Simulation summary

r²SCAN run on Re (space group P63/mmc), free-standing 0.77 nm diameter [10-10] nanowire, 15 atoms per repeat finished: mean bond-length relaxation (d_relaxed − d_ideal)/d_ideal from the ideal cut = -3.1 %, maximum transverse internuclear separation d_max in the wire = 6.6 Å
r²SCAN run on AlSc (space group Pm-3m), free-standing wire, 0.58 nm across and running along [111],, 8-atom Al4Sc4 repeat unit (remark: partly reconstructed from the ideal cut; magnetic here, unlike the bulk, perhaps spuriously) finished: mean bond-length relaxation (d_relaxed − d_ideal)/d_ideal from the ideal cut = -2.1 %, maximum transverse internuclear separation d_max in the wire = 4.0 Å
r²SCAN run on Al3Zr (zirconium trialuminide) (space group I4/mmm), free-standing wire, 1.36 nm across and running along [110],, D0_23, 48-atom axial repeat (Al36Zr12) (remark: magnetic here, unlike the bulk, perhaps spuriously) finished: mean bond-length relaxation (d_relaxed − d_ideal)/d_ideal from the ideal cut = -1.0 %, maximum transverse internuclear separation d_max in the wire = 12.9 Å
r²SCAN run on NbSi2 (niobium disilicide) (space group P6_222), free-standing wire, 1.01 nm across and running along [0001],, 36-atom Nb12Si24 repeat unit (remark: partly reconstructed from the ideal cut; magnetic here, unlike the bulk, perhaps spuriously) finished: mean bond-length relaxation (d_relaxed − d_ideal)/d_ideal from the ideal cut = -0.4 %, maximum transverse internuclear separation d_max in the wire = 9.3 Å
r²SCAN run on TaP (tantalum phosphide) (space group I4_1md), free-standing wire, 1.7 nm across and running along [100],, 48-atom Ta24P24 repeat unit (remark: magnetic here, unlike the bulk, perhaps spuriously) finished: mean bond-length relaxation (d_relaxed − d_ideal)/d_ideal from the ideal cut = -0.5 %, maximum transverse internuclear separation d_max in the wire = 16.3 Å
r²SCAN run on TaSi2 (tantalum disilicide) (space group P6_222), free-standing wire, 1.18 nm across and running along [2-1-10],, 36-atom Ta12Si24 repeat unit (remark: partly reconstructed from the ideal cut; magnetic here, unlike the bulk, perhaps spuriously) finished: mean bond-length relaxation (d_relaxed − d_ideal)/d_ideal from the ideal cut = -0.7 %, maximum transverse internuclear separation d_max in the wire = 11.9 Å